RbNbI4Cl2 (space group P-1, #2) by LDA (remark: doubtful: the cell and its end members may not have kept one structure) -> E_mix (ref. RbNbCl6 and RbNbI6, both R-3) 0.587 meV/atom